First-principles data

Cu3VO4 in Pmn21 | HSE06 hybrid DFT | formation energy from the elements: -1.29 eV per atom